{"compound": "clean (111)-oriented Cu2O surface", "system": "surface Cu atom (bonded to O, and to Cl of the adsorbate; 0.6 Å below the adsorbate-free surface's top heavy atom) beside reacted HCl (split into Cl (on Cu) and H (on O)), coverage 0.81 × 10¹⁴ cm⁻²", "method": "r²SCAN ΔSCF on r²SCAN+rVV10 geometries", "remark": "its lab check passed, but had no case like this; another termination may be more stable; the surface is metastable, as it has a lower form; includes a rearrangement of the slab; other products may be lower; less sure for a transition metal in a compound", "Cu 2p3/2 chemical shift referenced to the substrate's own Cu 2p3/2 line [eV]": 0.23, "Cu 2p3/2 CLS in the initial-state approximation, relative to the substrate peak [eV]": -0.13, "final-state term of ΔE_B(Cu 2p3/2) relative to the substrate peak [eV]": 0.36}